First-principles data

- tetragonal Sn<sub>3</sub>C<sub>2</sub>Ge (space group #119), -0.75% axial strain in the [110] direction: DFT (PBEsol) electronic density of states near the Fermi level (within about 0.2 eV) 0.123 states/eV per atom, energy difference ΔE with respect to the unstrained lattice 0.335 meV/atom, tension-positive uniaxial stress -0.728 GPa
- tetragonal AlCo<sub>2</sub>Mo (space group #123), in the TiCo<sub>2</sub>Al lattice: DFT (LDA) electronic density of states near the Fermi level (within about 0.2 eV) 1.320 states/eV per atom, mean carrier speed at the Fermi energy 2.149 10⁵ m/s, spin polarisation in the vicinity of the Fermi level 1.21 %, maximum site-projected spin moment 0.759 μ_B
- tetragonal AgSe<sub>3</sub> (space group #123): DFT (PBEsol) electronic density of states near the Fermi level (within about 0.2 eV) 0.429 states/eV per atom, mean carrier speed at the Fermi energy 10.89 10⁵ m/s
- orthorhombic TaScGe<sub>4</sub> (space group #22): DFT (PBEsol) electronic density of states near the Fermi level (within about 0.2 eV) 0.354 states/eV per atom
- VTiSi2 (space group Pmmm): SCAN electronic density of states near the Fermi level (within about 0.2 eV) 0.604 states/eV per atom, mean carrier speed at the Fermi energy 4.320 10⁵ m/s
- TaVWC2 (space group R3m): DFT (LDA) electronic density of states near the Fermi level (within about 0.2 eV) 0.598 states/eV per atom
- ZrTiGe2 (space group Amm2), -1% biaxial strain in the (001) plane: RPBE electronic density of states near the Fermi level (within about 0.2 eV) 0.384 states/eV per atom
- orthorhombic NbMgPBr (space group #25): WC electronic density of states near the Fermi level (within about 0.2 eV) 0.633 states/eV per atom, mean carrier speed at the Fermi energy 3.490 10⁵ m/s
- trigonal Nb<sub>2</sub>TaN<sub>3</sub> (space group #164): DFT (r2SCAN) electronic density of states near the Fermi level (within about 0.2 eV) 0.435 states/eV per atom
- orthorhombic PbB<sub>2</sub>CGe (space group #46), at a pressure of 9 GPa: revPBE electronic density of states near the Fermi level (within about 0.2 eV) 0.148 states/eV per atom
- cubic TiHf<sub>3</sub>N<sub>4</sub> (space group #221): DFT (PBE) electronic density of states near the Fermi level (within about 0.2 eV) 0.398 states/eV per atom
- orthorhombic ZrHf<sub>3</sub>N<sub>4</sub> (space group #65), at a pressure of 3 GPa: DFT (PBE) electronic density of states near the Fermi level (within about 0.2 eV) 0.322 states/eV per atom
- trigonal W<sub>3</sub>TaTi<sub>2</sub> (space group #156), -0.8% isotropic strain within the (0001) plane: DFT (r2SCAN) electronic density of states near the Fermi level (within about 0.2 eV) 0.949 states/eV per atom, energy difference ΔE with respect to the unstrained lattice 2.464 meV/atom, mean biaxial stress (tension positive) -2.806 GPa
- orthorhombic Ru<sub>2</sub>Pb<sub>2</sub>N<sub>3</sub>F<sub>3</sub> (space group #42): SCAN electronic density of states near the Fermi level (within about 0.2 eV) 0.215 states/eV per atom
- monoclinic NiPtGeSi (space group #6): SCAN electronic density of states near the Fermi level (within about 0.2 eV) 0.346 states/eV per atom
- rhombohedral Bi<sub>2</sub>ZrCa (space group #166): DFT (LDA) electronic density of states near the Fermi level (within about 0.2 eV) 0.270 states/eV per atom, mean carrier speed at the Fermi energy 5.867 10⁵ m/s
- tetragonal CuIrV<sub>2</sub>Sc<sub>2</sub> (space group #123): DFT (PBEsol) electronic density of states near the Fermi level (within about 0.2 eV) 0.817 states/eV per atom
- Sr2HfNbO6 (space group P4/mmm): r²SCAN+rVV10 electronic density of states near the Fermi level (within about 0.2 eV) 0.249 states/eV per atom
- tetragonal copper monosulfide (CuS) (space group #131): DFT (LDA) electronic density of states near the Fermi level (within about 0.2 eV) 0.359 states/eV per atom, mean carrier speed at the Fermi energy 6.715 10⁵ m/s
- rock-salt ScSe (space group Fm-3m): DFT (r2SCAN) electronic density of states near the Fermi level (within about 0.2 eV) 0.605 states/eV per atom, mean carrier speed at the Fermi energy 6.625 10⁵ m/s
- orthorhombic InKOSe (space group #25), -1.2% axial strain in the [100] direction: LAK electronic density of states near the Fermi level (within about 0.2 eV) 0.080 states/eV per atom
- rhombohedral MoV<sub>3</sub>O<sub>6</sub> (space group #146), in the Nb<sub>3</sub>MoO<sub>6</sub> lattice: DFT (LDA) (remark: doubtful) electronic density of states near the Fermi level (within about 0.2 eV) 0.386 states/eV per atom, spin polarisation in the vicinity of the Fermi level 23.21 %, maximum site-projected spin moment 1.295 μ_B
- B1 zirconium monocarbide: DFT (r2SCAN) electronic density of states near the Fermi level (within about 0.2 eV) 0.134 states/eV per atom, free-carrier plasma energy averaged over all directions 3.223 eV, bulk resistivity × MFP, directional mean 32.28 10⁻¹⁶ Ω m²
- RuCoSi2 (space group P4/mmm): DFT (r2SCAN) electronic density of states near the Fermi level (within about 0.2 eV) 0.426 states/eV per atom
- GeGa2Te4, sheet: DFT (PBEsol) electronic density of states near the Fermi level (within about 0.2 eV) 0.286 states/eV per atom
- orthorhombic Nb<sub>3</sub>CN<sub>2</sub> (space group #38): DFT (r2SCAN) electronic density of states near the Fermi level (within about 0.2 eV) 0.235 states/eV per atom
- Ti2CN (space group R-3m): DFT (PBEsol) electronic density of states near the Fermi level (within about 0.2 eV) 0.337 states/eV per atom, mean carrier speed at the Fermi energy 5.920 10⁵ m/s
- SrNi2As2 (space group P4/nmm), on the lattice of SrPt2As2: optB88-vdW electronic density of states near the Fermi level (within about 0.2 eV) 0.791 states/eV per atom
- orthorhombic Ta<sub>5</sub>W<sub>3</sub> (space group #35), in the W<sub>3</sub>Mo<sub>5</sub> lattice: DFT (PBEsol) electronic density of states near the Fermi level (within about 0.2 eV) 0.764 states/eV per atom
- orthorhombic molybdenum tetraboride (MoB<sub>4</sub>) (space group #71), -1% isotropic strain within the (001) plane: DFT (r2SCAN) electronic density of states near the Fermi level (within about 0.2 eV) 0.070 states/eV per atom
- tetragonal TaW<sub>2</sub> (space group #139): DFT (PBE) electronic density of states near the Fermi level (within about 0.2 eV) 0.380 states/eV per atom, mean carrier speed at the Fermi energy 8.194 10⁵ m/s
- ZrW2Mo (space group P2/m): DFT (PBE) electronic density of states near the Fermi level (within about 0.2 eV) 0.789 states/eV per atom, mean carrier speed at the Fermi energy 4.909 10⁵ m/s